formula	system	functional	remark	result
Al(acac)Cl adsorbed on Al/Cu-terminated η2-CuAl(001) (axes b < c < a)	acac: acetylacetonate	optB88-vdW//rev-vdW-DF2	the same calculation in rev-vdW-DF2 missed its lab check	formation energy E_f with respect to solid aluminum and gaseous CH4, H2O, HCl and H2 -0.31 eV
β-Si3N4(0001) with 6.0 NH2 and 6.0 NH per nm²	etch step (*N)2SiF2 + HF(g) + H2O(g) → (*N)SiF3 + *NH + H2O(g) (HF breaking the Si-N back bond, with H2O as the proton's relay; once the site has reacted with 1 HF; the site also has a dative bond to *NH2), 1.50 nm² cell	RPBE//r²SCAN+rVV10	not checked against measurements; a better way to the gas may need less	reaction energy of the product desorption step 0.12 eV
Si(111), with one Cl on each top Si atom	etch step Br2(g) → 2 Br (near the surface, with no covalent bond to it), with none of the surface's bonds parted (the first reaction of Br2 near the Si-Si back bond of (*Si)3SiCl), 1.15 nm² cell	RPBE//r²SCAN+rVV10	not checked against measurements	adsorption energy E_ads prior to reaction, with negative values for exothermic adsorption 0.12 eV
monoclinic ZrO2	lanthanum-chlorine pair (La_Zr–Cl_O), charge -1, spin 1/2, on the O site with 3 Zr at a mean 2.09 Å, about C1 symmetry, nucleus: Zr with 7 O at 2.06 to 2.30 Å, 3.09 Å from the atom with the most spin	HSE06	hardly checked against measurements for such a metal; much of the isotropic part may be the PAW potential's error; the isotropic part is numerically unsure by about 3 MHz; the orbital term is left out, and may be large; the isotropic part lacks core polarization	⁹¹Zr Fermi contact term A_iso 30.0 MHz
bare NiAl(110)	ordered monolayer of the sulfonic acid C8H18O3S (R-SO3H → RSO3* + ½ H2, R = octyl), 4.33 molecules per nm², 1 per cell	optB88-vdW on rev-vdW-DF2 geometries	this kind of calculation missed its lab check; such changes were mostly too negative; noisy by about 0.05 eV	overlayer-induced change in work function ΔW -1.40 eV
a-HfO2 with 6.7 OH nm⁻²	recoil ejection of Hf from the surface, kick along the outward normal to the Hf atom, which has 7 Hf-O bonds to the surface and lies 4.27 Å below the highest atom, 1.19 nm² cell at 0 K	PBEsol on r²SCAN geometries	not checked against measurements; a learned potential made the glass	energy required to fully detach neutral Hf without re-optimisation of any atomic positions 24.66 eV
thermal ALD of TiSi2 on Si-terminated C49-TiSi2(021) (axes a < c < b) from Ti(CH3)Cl3, then SiH4, then H2	doses: 10 Pa for 2 s then 100 Pa for 10 s then 100 Pa for 10 s, with 5 s purges	a mean-field microkinetic model on RPBE//rev-vdW-DF2 (worse than guessing on published processes)	this model missed its lab check; the model has no sink for the precursor's carbon, so any that stays limits growth; no growth of TiSi2; that may be false, as this functional puts deposition too far uphill	net growth per cycle (GPC) of Si at 400 °C 0.00 atoms/nm²; net growth per cycle (GPC) of Ti at 400 °C 0.00 atoms/nm²
amorphous In-Ga oxide (In:Ga = 3:1)	O atom (bonded to 1 In and 2 Ga at 1.83 to 2.49 Å), defect-free, quenched sample 7	HSE06 on r²SCAN geometries	such values missed their lab check; a learned potential made the glass	¹⁷O quadrupolar coupling constant C_Q 5.73 MHz
amorphous indium gallium zinc oxide with an atomic ratio of In:Ga:Zn = 3:1:1	In atom (bonded to 4 O; 3.89 Å from the defect) at interstitial H (charge -1; as a hydroxyl; nearest metals Zn at 2.4 Å, In at 2.6 Å, Ga at 2.6 Å, In at 2.7 Å and In at 2.9 Å)	r²SCAN	such values missed their lab check, which had only other elements; a learned potential made the glass; metals trap two of the electrons, and in HSE06 such forms are almost never as stable as charge +1; includes a lasting rearrangement of the glass	¹¹⁵In NQCC (C_Q) 221 MHz; η_Q 0.45
hexagonal BN	vacancy-carbon pair (Va_N–C_B), at the measured lattice, charge -1, spin 1/2, about C1 symmetry, nucleus: N with 3 B at 1.42 to 1.63 Å, part of the defect, 2.8 Å from the atom with the most spin	r²SCAN on HSE06 geometries	this charge is never the stable one	quadrupolar coupling constant C_Q for nitrogen-14 -2.69 MHz; N↑ − N↓ in the atom's Voronoi cell 0.005 electrons
bilayer of BiTeCl (Te-Bi-Cl from the bottom) on BiTeCl (Cl-Bi-Te from the bottom) sliding from AcB CbA to AcB AcB stacking	sites lettered from the bottom, anions in capitals	LDA	not checked against measurements; the LDA lacks long-range dispersion	interlayer binding energy (in AcB AcB stacking) 13.77 meV/Å²
C3H4N2 binding to [Au(C3H4N2)(H2O)3]³⁺ in water (giving [Au(C3H4N2)2(H2O)2]³⁺ + H2O)	ligand, in any protonation state: imidazole	ωB97M-V/SMD//B3LYP-D4 with no outer waters	this method missed its lab check; the method's mean absolute error on like measurements is 9.3 log units	log stability constant (log₁₀ K) at 25 °C 19.9; standard-state reaction Gibbs free energy (25 °C) -113.9 kJ mol⁻¹